Computed values

MoCl5 adsorbed on Si-terminated tetragonal MoSi2(112) precovered with 3.2 N(CH3)2 per nm², 1.24 nm² cell
functional: rev-vdW-DF2
remark: this method missed its lab check on clean surfaces
adsorption energy (negative values indicate binding): -2.42 eV

Co(tmeda)Cl2 adsorbed on Si-terminated CoSi2(111) precovered with 5.4 CH3 per nm², 1.49 nm² cell, tmeda: tetramethylethylenediamine
functional: rev-vdW-DF2
remark: this method missed its lab check on clean surfaces; the surface itself rearranges
adsorption energy (negative values indicate binding): -2.10 eV